crystal & space group & case & observed & method & remark & result \\
\hline
tetragonal Ca-Ag-Cu compound CaAgCu & P4/nmm & - & - & TM & - & N(E) within ~0.2 eV of E_F 0.474 states/eV per atom \\
rhombohedral lanthanum nickel silicide LaNiSi2 & R-3m & - & - & r²SCAN & - & N(E) within ~0.2 eV of E_F 0.371 states/eV per atom; mean Fermi speed 5.559 10⁵ m/s; intraband plasma frequency ω_p (isotropic average) 4.275 eV; intraband plasma frequency ω_p (E ∥ ab) 4.498 eV; Drude ħω_p (c-axis component) 3.791 eV; ρ_0λ averaged over transport directions 16.06 10⁻¹⁶ Ω m² \\
ThCr2Si2-type BaRu2As2 & I4/mmm & - & - & LDA & - & N(E) within ~0.2 eV of E_F 0.338 states/eV per atom \\
tetragonal gold magnesium zinc arsenide Au2MgZnAs2 & P-4m2 & - & - & r²SCAN & doubtful: it relaxed to a cell whose proportions differ from the given one's by over 8% & N(E) within ~0.2 eV of E_F 0.179 states/eV per atom \\
karelianite (V2O3) & - & -3% biaxial strain in the (10-10) plane, other dimensions held & unstrained V2O3 (R-3c): ordered moment = 1.2 μB (for V) & PBEsol+SOC & - & N(E) within ~0.2 eV of E_F 0.395 states/eV per atom; max. atomic spin moment m_s 0.952 Bohr magnetons; largest orbital moment magnitude on any atom 0.010 Bohr magnetons \\
tetragonal La-Ni-Au compound La3Ni2Au & P4/mmm & on the lattice of Y3Ni2Au & - & BEEF-vdW & - & N(E) within ~0.2 eV of E_F 1.027 states/eV per atom \\
tetragonal Ru-Pd compound RuPd & P4/nmm & - & - & HSE06 & - & N(E) within ~0.2 eV of E_F 0.788 states/eV per atom; mean Fermi speed 6.052 10⁵ m/s \\
hexagonal niobium ruthenium silicide NbRuSi & P-6m2 & +3% biaxial strain in the (10-10) plane, other dimensions held & - & LDA (VWN) & - & N(E) within ~0.2 eV of E_F 0.581 states/eV per atom; mean Fermi speed 4.891 10⁵ m/s \\
orthorhombic platinum germanide PtGe2 & Pnnm & - & - & HSE06 & - & N(E) within ~0.2 eV of E_F 0.322 states/eV per atom \\
trigonal iron silicide Fe2Si & P-3m1 & - & - & r²SCAN & doubtful & N(E) within ~0.2 eV of E_F 0.359 states/eV per atom; spin polarization near E_F 58.30 %; max. atomic spin moment m_s 2.773 Bohr magnetons \\
tetragonal Fe-Rh-Al compound FeRh3Al2 & P4/mmm & +1.5% uniaxial strain along [100] & - & HSE06 & - & N(E) within ~0.2 eV of E_F 0.199 states/eV per atom; spin polarization near E_F -18.16 %; max. atomic spin moment m_s 3.672 Bohr magnetons; total energy per atom referenced to zero strain -1.690 meV/atom; tension-positive uniaxial stress 2.717 GPa \\
cubic Mg-Y-Pd-Au compound MgYPdAu & F-43m & - & - & PBEsol & - & N(E) within ~0.2 eV of E_F 0.564 states/eV per atom; mean Fermi speed 6.837 10⁵ m/s; arithmetic mean of the Voigt and Reuss shear moduli 20.81 GPa; E_VRH 58.26 GPa; stiffness matrix element C11 126.0 GPa; stiffness matrix element C12 82.21 GPa \\
tetragonal Ta-Mo compound Ta7Mo & P4/mmm & - & - & LDA & - & N(E) within ~0.2 eV of E_F 1.177 states/eV per atom \\
monoclinic SrRu2S4O2 & C2 & - & - & PBEsol & - & N(E) within ~0.2 eV of E_F 0.470 states/eV per atom \\
orthorhombic yttrium carbide Y2C & Cmcm & - & - & AM05 & - & N(E) within ~0.2 eV of E_F 0.931 states/eV per atom \\
monoclinic ordered TiGe0.5Si1.5 & C2 & - & - & SG4 & - & N(E) within ~0.2 eV of E_F 0.376 states/eV per atom \\